Simulation summary

At the r2SCAN+U level, a random substitutional alloy of Sr2V0.875Sn0.125O4 [I4/mmm] shows a mixing enthalpy of 3.6 meV per atom, an interaction parameter of mixing Ω_mix of 0.229 eV per shared site, a net spin magnetic moment per atom of 0.00 μ_B/atom, a ρ_calc of 5.23 g/cm^3 and an excess volume relative to Vegard's law of 0.1 %. According to HSE06, the (110) facet of H5K3Zn [I4/mcm] (K2H2-terminated, with K beneath, from the bulk band edges) has an ionisation energy of 4.88 eV. At the r2SCAN level, the (103) surface of AgCuCdSiS4 [I-4] (ending in S over Si, from the bulk band edges) shows a CBM depth below vacuum of 4.36 eV. According to r2SCAN with HSE06 band edges, the Va_Si defect in As3SbSi2Zn2 [C2] (remark: further charges may be stable) has a number of unpaired electrons (q = +2) of 0.00, a number of unpaired electrons (q = +1) of 1, a number of unpaired electrons (q = 0) of 0.00, a number of unpaired electrons (q = -2) of 0.00 and a number of unpaired electrons (q = -3) of 1. According to HSE06, the (10-10) surface of PbSb2O6-type CaSb2O6 [P-31m] (ending in half a plane of CaO2 over Sb, from the bulk band edges) has a CBM depth below vacuum of 3.67 eV. At the r2SCAN level, the (110) surface of Ta5Nb4Fe [P4/mmm] (ending in Ta5Nb4Fe over Ta5Nb4Fe) shows an outward relaxation of surface Nb atoms relative to the slab center of -0.01 Å and an outward relaxation of surface Fe atoms relative to the slab center of -0.29 Å. At the HSE06 level, a random substitutional alloy of CaTi0.625V0.375O3 [Pnma] shows a calculated VBM–CBM gap of 2.40 eV. According to r2SCAN, the Va_Mg^0 defect in B2CrMg2Rh5 [P4/mbm] (magnesium-rich environment) has a defect formation energy of 3.08 eV. At the r2SCAN+rVV10 with HSE06 band edges level, AgInSeS [Cc] shows a p-type pinning level above the valence band edge of 0.12 eV and an n-type Fermi-level limit below the conduction band edge of -0.11 eV. According to r2SCAN+rVV10, the (100) facet of Ba3BrGaS4 [Pnma] (Br-terminated, with S beneath, from the bulk band edges) has a CBM depth below vacuum of 2.59 eV. At the r2SCAN+rVV10 level, the (10-10) facet of Hg4MgS5 [P3m1] (Mg2Hg3S5-terminated, with Hg5S5 beneath, from the bulk band edges) shows a CBM depth below vacuum of 5.56 eV. According to r2SCAN, the (010) facet of Na2S2Zn [Ibam] (Na-terminated, with S beneath) has an outward relaxation of surface Na atoms relative to the slab center of -0.11 Å. At the HSE06 level, interstitial Al diffusion in zinc-blende SeZn (q = +3) (remark: In r2SCAN a form with the displaced host atom further from the guest, or the host further rearranged, lies up to 0.2 eV below the lowest compact form; this method missed its lab check) shows a migration energy for three-dimensional diffusion of 1.54 eV. According to r2SCAN, interstitial Ni diffusion in bixbyite O3Y2 (q = 0) (remark: this method missed its lab check) has a migration energy for three-dimensional diffusion of 1.58 eV. According to r2SCAN+rVV10, S6TiZr [Pm] has an exfoliation energy of 21.3 meV/Å^2, an E_exfoliation of 48 meV per atom, a vacuum level difference between the two sides of the monolayer of 0.23 eV, a monolayer thickness between outermost atomic centers of 5.79 Å and a center-to-center distance between adjacent layers in the bulk of 8.85 Å. At the r2SCAN+rVV10 level, the (0001) facet of As3HSr5 [P63/mcm] (terminated by a half layer of Sr2H, with Sr3As3 beneath) shows an outward relaxation of surface Sr atoms relative to the slab center of -0.11 Å and an outward relaxation of surface H atoms relative to the slab center of -0.89 Å.